| crystal | space group | system | measured | theory | remark | result |
|---|---|---|---|---|---|---|
| olivine-type Ca2SiS4 | - | (011) facet | - | r2SCAN meta-GGA | - | surface energy γ 0.6 J/m² |
| Mo3C2 | R-3c | - | - | DFT (PBEsol) | - | magnetic moment per atom 0.0 Bohr magnetons per atom |
| Cu2In2TeS3 | C2 | - | - | HSE06 hybrid DFT | - | E_f -0.6 eV per atom |
| BaCuScSe3 | Cmcm | - | - | HSE06 hybrid DFT | - | theoretical E_gap 1.4 eV |
| γ-TeO2 | - | - | TeO2 (P41212): cohesive energy = 3.57 eV per atom (heats of formation); TeO2 (α, P41212): density = 6.02 g/cm³ | r2SCAN meta-GGA | - | mass per unit volume 5.58 g/cm³; energy relative to competing phases -64 meV/atom; E_coh 3.71 eV per atom |
| La7Ti8VSb8O48 | P312 | (0001) facet | - | r2SCAN meta-GGA | - | surface energy γ 1.2 J/m² |
| Sc2Ge | Pnma | (101) facet | - | r2SCAN meta-GGA | on (101), next to Sc | E_a(NH3* dissociation, r2SCAN) 0.61 eV; E_TS for NH3 dissociation in r2SCAN -0.562 eV; r2SCAN final-state (FS) energy of NH3 split into neighbouring adsorbates -3.07 eV |
| Ga2GeS | I-42d | - | - | HSE06 hybrid DFT | - | minimum same-k energy spacing between the topmost valence band and the next near the valence band maximum in HSE06 0.01 eV; assured hole DOS mass m_dh calculated with the HSE06 hybrid functional 1.52 mₑ |
| Hf16Ti16C32N | Cm | nonmagnetic calculation | - | r2SCAN meta-GGA | - | E_f -0.9 eV per atom |
| Cs2HgGeTe4 | I-42m | - | - | r²SCAN+rVV10, from the elastic constants | - | v_L (polycrystal) 2.35 km s⁻¹; polycrystalline transverse sound velocity 1.27 km s⁻¹; θ_D from the elastic constants C_ij 123 K |
| In4As3P | P-43m | interstitial iron atom | - | the study of a defect (r²SCAN+rVV10, against HSE06's band edges) | - | energy of formation of the defect with the Fermi energy at the gap centre, in the growth limit that favours it 1.90 eV; ΔE_f of the interstitial (E_F at mid-gap, μ of the pure element) 1.65 eV |
| HfZr2Rh3 | Immm | - | - | r²SCAN+rVV10 | - | bulk modulus 183 GPa |